First-principles data

a shorted capacitor of wurtzite Al0.67Sc0.33N (0001) between W(110) electrodes, 8 cation planes thick, ordered alloy with zigzag chains of the rarer cation, bcc W strained to fit the film, abrupt single-domain model, with 2/3 N added for each outermost cation at its top interface, polarized toward the top interface, at the interface that the polarization points toward by r2SCAN+rVV10 (remark: not checked against measurements) → areal density of N(film)–W(electrode) contacts 21.7 per nm², minimum distance between N in the film and W in the electrode 2.03 Å, mean interfacial bond length between film N and electrode W 2.08 Å, areal density of Sc(film)–W(electrode) contacts 12.1 per nm², minimum distance between Sc in the film and W in the electrode 3.16 Å, mean interfacial bond length between film Sc and electrode W 3.42 Å